formula & symmetry & system & functional & mean isomer shift against CaSnO3 or SnO2 [mm/s] \\
\hline
Rh$_5$Sn$_3$ & Pbam, no. 55 & 119Sn nuclear gamma resonance (NGR) spectrum & r²SCAN & 1.40 \\
La$_2$Au$_3$Sn$_6$ & I4mm, no. 107 & 119Sn nuclear gamma resonance (NGR) spectrum & r²SCAN & 2.14 \\
SrIn$_2$Sn$_3$ & C2/c, no. 15 & 119Sn nuclear gamma resonance (NGR) spectrum & r²SCAN & 2.47 \\
ScCu$_5$Sn$_2$ & P4/mmm, no. 123 & 119Sn nuclear gamma resonance (NGR) spectrum & r²SCAN & 1.52 \\
La$_4$Ir$_2$Sn$_3$Ge$_2$ & C2/m, no. 12 & 119Sn nuclear gamma resonance (NGR) spectrum & r²SCAN & 1.90 \\
LaAg$_6$Sn$_6$ & Immm, no. 71 & 119Sn nuclear gamma resonance (NGR) spectrum & r²SCAN & 2.39 \\
Ca$_2$CuSn$_3$ & Pmm2, no. 25 & 119Sn nuclear gamma resonance (NGR) spectrum & r²SCAN & 1.90 \\
Pt$_{15}$AlSn$_4$ & P4/mmm, no. 123 & 119Sn nuclear gamma resonance (NGR) spectrum & r²SCAN & 1.43 \\
Mg$_2$RhSn$_2$ & C2/m, no. 12 & 119Sn nuclear gamma resonance (NGR) spectrum & r²SCAN & 1.95 \\
SrIrPdSn$_2$ & P4/nmm, no. 129 & 119Sn nuclear gamma resonance (NGR) spectrum & r²SCAN & 1.71 \\
La3NiSn7 & Amm2 & 119Sn Mössbauer spectrum & r²SCAN & 2.20 \\
La$_3$RhSn$_5$ & P$\bar{6}$2m, no. 189 & 119Sn nuclear gamma resonance (NGR) spectrum & r²SCAN & 2.17 \\
Ce$_3$Cu$_4$Sn$_4$ & Immm, no. 71 & 119Sn nuclear gamma resonance (NGR) spectrum & r²SCAN & 1.77 \\
BaPdPtSn$_2$ & P4/nmm, no. 129 & 119Sn nuclear gamma resonance (NGR) spectrum & r²SCAN & 1.87 \\
ordered Cs$_{0.5}$Rb$_{0.5}$SnBi & P3m1, no. 156 & 119Sn nuclear gamma resonance (NGR) spectrum & r2SCAN+rVV10 & 2.48 \\
RhPdSn2 & Pmc21 & 119Sn Mössbauer spectrum & r²SCAN & 1.82 \\